With MACE-MPA-0 (machine-learned potential), we obtain for Ag$_{4}$Bi (space group Ccce, No. 68) a frequency of the lowest Γ-point optical mode (negative values denote imaginary frequencies) of -48.01 cm-1.
Calculations on 2H-CuInO2 (space group P63/mmc) (-3.6% biaxial strain in the (0001) plane) with PBEsol yield a frequency of the lowest Γ-point optical mode (negative values denote imaginary frequencies) of 36.78 cm-1.
Calculations on TiAs (space group Fm-3m) (-3% biaxial strain in the (001) plane) with optB88-vdW yield a frequency of the lowest Γ-point optical mode (negative values denote imaginary frequencies) of 233.1 cm-1.
With PBEsol, we obtain for RuCrCoSi (space group F$\bar{4}$3m, No. 216) a frequency of the lowest Γ-point optical mode (negative values denote imaginary frequencies) of 218.5 cm-1.